DFT results

Formula & Theory & Remark & Result \\
\hline
R-3m Ge4As2Te7(0001) on P63/m Ca5P3O12F(11-20) & r2SCAN+rVV10 & - & work of separation 0.31 J/m²; shortest distance across 2.69 Å; interface dipole 0.23 eV \\
MoO3(100) (Pnma)/MgAs4(100) (P41212) interface & r2SCAN+rVV10 & - & work of separation 0.88 J/m²; shortest distance across 1.99 Å; interface dipole 2.40 eV \\
MnSe(100) (Fm-3m)/BaO(100) (Fm-3m) interface & r2SCAN+rVV10 & - & work of separation 0.91 J/m²; shortest distance across 2.01 Å; interface dipole 3.45 eV \\
Pt(111) (Fm-3m)/InBi(102) (P4/nmm) interface & r2SCAN+rVV10 & - & work of separation 2.31 J/m²; shortest distance across 2.66 Å; contact potential 1.63 eV \\
Hf(10-11) (P63/mmc)/B4C(010) (Cm) interface & r2SCAN+rVV10 & this method failed a lab check: work of separation & work of separation 5.23 J/m² \\
Pnma Ru4Si3(001) on Pnma Cr3C(011) & r2SCAN+rVV10 & - & work of separation 5.10 J/m²; shortest distance across 2.02 Å; contact potential 0.35 eV \\
Ti2AlC(0001) (P63/mmc)/SrCu2O2(100) (I41/amd) interface & r2SCAN+rVV10 & this method failed a lab check: work of separation & work of separation 3.61 J/m² \\
I4/mmm WSi2(101) on F-43m TaRuSb(110) & r2SCAN+rVV10 & this method failed a lab check: work of separation & work of separation 3.28 J/m² \\
HfO2(010) (Pbca)/Ba2ZnBi2(010) (Ibam) interface & r2SCAN+rVV10 & - & work of separation 1.13 J/m²; shortest distance across 2.55 Å; interface dipole 1.05 eV \\
Cd(0001) coating on Mo2B(101) (CuAl2 type) & r2SCAN+rVV10 & - & work of separation 2.45 J/m²; work of adhesion (at most twice the metal's surface energy) 0.92 J/m²; contact angle 0 degrees; spacing 2.07 Å \\
RhTe(10-10) (P63/mmc)/Se(10-10) (P3121) interface & r2SCAN+rVV10 & this method failed a lab check: work of separation & work of separation 0.28 J/m² \\
Hf(0001) coating on InTaO4(010) (wolframite type) & r2SCAN+rVV10 & this method failed its lab check & work of separation 3.29 J/m²; work of adhesion (at most twice the metal's surface energy) 3.29 J/m²; contact angle 59 degrees \\